Simulation summary

We ran binary-encounter-Bethe (BEB) theory on G0W0 levels//ωB97X-D3(BJ) on gaseous MoO2(OiPr) (name: isopropoxodioxomolybdenum) (remark: not checked against measurements) and found that its σ_ion (total, electron impact, 70 eV) is 17.6 Å², its σ_ion (total, electron impact, 100 eV) is 17.6 Å², its σ_ion (total, electron impact, 200 eV) is 14.6 Å², its σ_ion (total, electron impact, 500 eV) is 8.86 Å² and its σ_ion (total, electron impact, 1000 eV) is 5.45 Å².
We ran HSE06 on r2SCAN geometries on an O atom (bonded to 3 In; 3.37 Å from the defect) at an O vacancy (charge 0; the missing O was bonded to 2 In and 2 Zn; nearest metals In at 1.6 Å, Zn at 1.9 Å, In at 2.2 Å, Zn at 2.7 Å and In at 3.8 Å) in non-crystalline In-Zn oxide of metal composition In:Zn = 5:1 (remark: such values missed their lab check; a learned potential made the glass; it may ionize in a larger cell) and found that its nuclear quadrupole coupling constant C_Q of ¹⁷O is 5.59 MHz.
We ran harmonic transition-state theory on r2SCAN+rVV10//rev-vdW-DF2 on the elementary step SiHCl3* → SiCl3* + H* on the Cp-precovered (4.0 per nm²) Si-terminated CoSi2(111) surface (supercell area of 1.49 nm²) (remark: the same calculation in rev-vdW-DF2 missed its lab check on clean surfaces' barriers; the layer has a lower arrangement that the search missed; the barrier may be too low, as DFT didn't follow the whole path; may be too fast, as any rise to the separated fragments isn't counted) and found that its lg(k_fwd/s⁻¹) at 200 °C is -4.4, its lg(k_fwd/s⁻¹) at 300 °C is -1.4, its lg(k_fwd/s⁻¹) at 400 °C is 0.7 and its log10 of the reactive sticking coefficient at 300 °C, neglecting site blocking by the layer is -13.7.
We ran LAK on r2SCAN geometries on an O atom (bonded to 1 In and 2 Ga at 1.82 to 2.30 Å) in non-crystalline In-Ga oxide of metal composition In:Ga = 1:2 (melt-quench model no. 3, without defects) (remark: such values missed their lab check; a learned potential made the glass) and found that its nuclear quadrupole coupling constant C_Q of ¹⁷O is 2.29 MHz.
When Li_i in Nb4N3 in I4/mmm, #139 is calculated with DFT (r2SCAN) (remark: not checked against measurements), the dissolution energy of Li, referenced to bulk Li is 3.49 eV.
We ran r2SCAN+rVV10 on the reaction Si-C + HBr → Si-Br + H-C of one molecule with one Si-C bond in non-crystalline silicon oxycarbide containing 9 atom % C but no H (simulation cell Si42C10O64) (after reaction, 1.89 Å bond chosen as representative, attacked site SiO_2C_2, leaving C bound to 4 Si at 82°, 112° and 120° to the reacting bond) (remark: the glass is a bond-switching model) and found that its net charge on the attacked Si by Bader partitioning is 2.91 e, its AIM charge on the departing carbon atom is -2.08 e, its net atomic charge of the molecule's Br from Bader analysis is -0.63 e and its QTAIM charge of the transferred H atom is 0.00 e.
When one impact of a neutral 15 eV Ar atom on non-crystalline Al2O3 with F, in reconstructed form (incidence 0° from the normal, target 0.1 Å from the outermost atom, F, straight path 0.07 Å from F elevated 1.3 Å above the top and 0.98 Å from Al at the top, T_slab = 0 K, depth counted down from the host's highest atom, negative above) is calculated with r2SCAN molecular dynamics (remark: the total energy wasn't well conserved; one trajectory, not a mean; a learned potential made the glass), the total kinetic energy of the slab atoms after 397.9 fs is 3.69 eV and the total kinetic energy of the slab atoms after 439.9 fs is 3.31 eV.
We ran r2SCAN+rVV10 on a C atom (bonded to 3 H and C, and to Ru of the surface) of intact adsorbed Ru(acac)3 on clean Ru(0001) surface (areal coverage of 0.63 per square nanometer) (remark: partly dissociated, with a bond stretched by over 18%) and found that its shortest C-H bond distance is 1.09 angstrom, its largest bond length d(C–H) is 1.20 angstrom, its bonded C–C distance is 1.49 angstrom, its r(C_ads–Ru_surf) is 2.43 angstrom and its vertical offset Δz from the highest non-H atom of the pre-adsorption surface is 2.5 angstrom.
When an O atom (bonded to 4 In; to 3 In without the defect; 2.19 Å from the defect) at interstitial H (charge -1; as a hydroxyl; nearest metals In at 2.4 Å, In at 2.6 Å, In at 2.6 Å, In at 2.9 Å and In at 2.9 Å) in amorphous In2O3 is calculated with LAK on r2SCAN geometries (remark: such values missed their lab check; a learned potential made the glass; it may ionize in a larger cell; metals trap two of the electrons, and in HSE06 such forms are almost never as stable as charge +1; includes a lasting rearrangement of the glass), the nuclear quadrupole coupling constant C_Q of ¹⁷O is -3.08 MHz.
We ran r2SCAN with half a core hole on an O atom (neighbours Ga at 1.95 Å (which has 4 O), In at 2.23 Å (6 O), In at 2.24 Å (5 O), In at 2.35 Å (6 O); 2.42 Å from the defect) at an O vacancy (charge 0; the missing O was bonded to 2 In and 1 Ga; nearest metals In at 1.9 Å, In at 2.1 Å, Ga at 2.2 Å, In at 3.6 Å and In at 3.6 Å) in non-crystalline In-Ga oxide of metal composition In:Ga = 2:1 (broadening of 1 eV, energy axis shifted so the ZnO peak matches experiment) (remark: not checked against measurements; a learned potential made the glass; it may ionize in a larger cell) and found that its cross section at the 1st of 3 maxima in the O K-edge NEXAFS spectrum is 1.44 Mb, its O K-edge XANES peak height (absolute cross section, 2nd of 3 peaks) is 0.93 Mb and its oxygen K-edge X-ray absorption cross section at peak 3 of 3 is 0.43 Mb.
When the (110) facet of RuAl, Al/Ru-terminated, with adsorbed NH2 (supercell area of 1.01 nm²) is calculated with RPBE//rev-vdW-DF2 (remark: not checked against measurements), the mean reaction energy per adsorbate for forming the adlayer from NH3(g) and H2(g), at 1.0 nm⁻² is -0.15 eV, the mean reaction energy per adsorbate for forming the adlayer from NH3(g) and H2(g), at 3.9 nm⁻² is -0.02 eV, the mean reaction energy per adsorbate for forming the adlayer from NH3(g) and H2(g), at 5.9 nm⁻² is 0.02 eV, the mean reaction energy per adsorbate for forming the adlayer from NH3(g) and H2(g), at 7.9 nm⁻² is 0.08 eV, the mean reaction energy per adsorbate for forming the adlayer from NH3(g) and H2(g), at 9.9 nm⁻² is 0.19 eV and the mean reaction energy per adsorbate for forming the adlayer from NH3(g) and H2(g), at 11.8 nm⁻² is 0.27 eV.
When the reaction Cu(acac)2(g) + 2/3 NH3(g) → Cu(s) + 2 CH3CCH(g) + 2 CH2CO(g) + 1/3 N2(g) + 2 H2O(g) (acac: acetylacetonate) is calculated with ωB97M(2) with measured sublimation enthalpies (remark: the same calculation in ωB97M-V missed its lab check), the ΔH_rxn(298 K) is 5.31 eV.
We ran ωB97X-D3(BJ) on the reactant complex of the gas-phase abstraction SiH(N(CH3)2)3 + Br → SiH(N(CH2)(CH3))(N(CH3)2)2 + HBr (doublet) and found that its entropy change from the isolated reactants at 298 K and 1 bar is -120.0 J/(mol K), its additional inter-reactant N–Br bond distance is 2.53 angstrom, its order of the additional nitrogen-bromine bond between the two reacting species from Mayer analysis is 0.41, its Hirshfeld charge of the first reactant fragment is 0.22 e and its sum of atomic spin populations over the first reactant is 0.41.
We ran harmonic transition-state theory on rev-vdW-DF2 on the reaction SiCH3* + H* → CH4* + Si* on Si-terminated HfSi(210) (axes b < c < a) (remark: this method missed its lab check on barriers; a lower path, on which other bonds change too, may exist) and found that its log10 k_fwd (s⁻¹ per site, unit coverages) at 200 °C is -7.7, its log10 k_fwd (s⁻¹ per site, unit coverages) at 300 °C is -4.1, its log10 k_fwd (s⁻¹ per site, unit coverages) at 400 °C is -1.5 and its lg(k_rev/s⁻¹) at 300 °C, site-normalised, unit coverages is -6.9.
We ran hybrid DFT (HSE06) on Cr_Pb in Pb2ZrTiO6 (PZT 50/50) in R3m, #160 (Wyckoff 3a site with 9 O neighbours, mean distance 2.77 Å, chemical potentials set to the elemental phases) (remark: a lower state may be missing; a hybrid suits this metal reservoir poorly; not checked against measurements) and found that its E_f(q = -2, EF = E_VBM) is 5.86 eV.
When the reaction H2O(g) + CH3* → OH* + CH4(g) (exchange with a surface group; the molecule's H atom bonds to the surface group's C atom, and the rest of the molecule stays on the surface) at a surface In atom on otherwise H-covered InN(0001) (H on three top atoms in four, a neighbouring In bears H, 1.30 nm² cell) is calculated with transition-state theory on r2SCAN+rVV10 (remark: not checked against measurements), the log rate (base 10, s⁻¹ per free site) with the gas at 1 Torr as the initial state, at 550 °C is 4.6, the log rate (base 10, s⁻¹ per free site) with the gas at 1 Torr as the initial state, at 700 °C is 4.3, the log10 of the rate coefficient in s⁻¹ for crossing the barrier out of the adsorbed state at 400 °C is 7.9, the log10 of the rate coefficient in s⁻¹ for crossing the barrier out of the adsorbed state at 550 °C is 8.7 and the log10 of the rate coefficient in s⁻¹ for crossing the barrier out of the adsorbed state at 700 °C is 9.3.
When Be on In's site next to P on In's site in zinc-blende InP in F-43m (charge -1, Cs symmetry, local vibrational mode: the 8th highest of 13 found about its light atoms, mostly of atoms other than the defect's Be and P, in a phonon gap) is calculated with DFT (r2SCAN) (remark: its lab check passed, but had no case like this; further local modes may be missing; the cell may be too small), the harmonic frequency is 259 1/cm.
When the vapor-phase conversion of RhCl(CO)2 into RhH(GeH3)Cl(CO)2 via GeH4 oxidative addition is calculated with ωB97M-V//ωB97X-D3(BJ) (remark: this method missed its lab check on transition metals' reaction enthalpies), the enthalpy of reaction at 298 K is -79.9 kJ mol⁻¹, the molar Gibbs energy change on reaction at 100 °C and a pressure of 1 bar is -26.2 kJ mol⁻¹, the molar Gibbs energy change on reaction at 200 °C and a pressure of 1 bar is -11.2 kJ mol⁻¹, the molar Gibbs energy change on reaction at 300 °C and a pressure of 1 bar is 3.7 kJ mol⁻¹ and the molar Gibbs energy change on reaction at 400 °C and a pressure of 1 bar is 18.5 kJ mol⁻¹.
When carbon substituted for silicon near the interface of SiO2 with the (1-100) face of 4H-SiC (4H-SiC, 0.3 Å in from interface 2, bonding 3 C + 1 O) is calculated with hybrid DFT (HSE06) (remark: one site in one model; a metastable level; this method missed its lab check), the (+1/0) charge transition level above the VBM of 4H-SiC is 0.19 eV, the +1/0 transition level below the CBM of 4H-SiC is 2.95 eV, the (+1/0) charge transition level above the a-SiO2 VBM is 2.68 eV and the CTL (+1/0) depth below the a-SiO2 CBM is 4.79 eV.
We ran PBEsol ΔSCF on r2SCAN+rVV10 geometries on an N atom (bonded to H and 2 C, and to Si of the surface) of intact adsorbed HNMe2 on clean (10-10) surface of β-Si3N4 (areal coverage of 0.76 per square nanometer) (remark: not checked against measurements; a bond of the surface opens) and found that its N 1s core-electron binding-energy shift relative to N with H and 2 C neighbours in gas-phase HNMe2 is 3.10 eV.
We ran BEEF-vdW on rescaled rev-vdW-DF2 geometries on Hf substituted for one Ti atom 0.2 Å below the TiN(100) surface (remark: the same calculation in rev-vdW-DF2 missed its lab check on pure metals) and found that its substitutional energy of Hf at the Ti site (μ_Hf and μ_Ti from the pure solids) is -0.22 eV and its energy of the impurity at this site relative to the same kind of site 4.2 Å deep (negative means more stable here) is -0.43 eV.
When Tl-doped 4H-SiC (P6₃mc, 1.56% of C sites substituted, 7.6×10²⁰ cm⁻³) (r2SCAN cell dimensions of the dopant-free crystal, periodic neutral dopants, h site 4-fold coordinated by Si, local point group 3m, spin-orbit effects excluded) is calculated with LAK on r2SCAN geometries (remark: not checked against measurements; another form is close in energy, and other methods may prefer it; one dopant per cell can't show mixed charge states), the ratio of free-carrier concentration in the host bands to dopant concentration is 0.00.
We ran hybrid DFT (HSE06) on a missing Si atom close to the SiO2/Si(111) heterointerface (Δz = 4.7 Å into Si from interface 2, site with coordination 4 (all Si)) (remark: one site in one model) and found that its net magnetic moment (spin only) in charge state -1 is 1 μ_B, its nearest Si–Si spacing across the vacancy for q = -1 is 2.61 angstrom and its largest atomic Hirshfeld spin population, on Si, charge state -1 is 0.24 μ_B.
We ran optB88-vdW//rev-vdW-DF2 on the surface reaction SiH2Cl2_ad → SiH2Cl_ad + Cl_ad on Si-terminated NbSi2(10-12) in the presence of 6.5 coadsorbed Br per nm² (supercell area of 1.53 nm²) (remark: not checked against measurements; the surface itself rearranges; an adsorbed state may be short-lived) and found that its ΔrE for separately adsorbed species is 0.55 eV.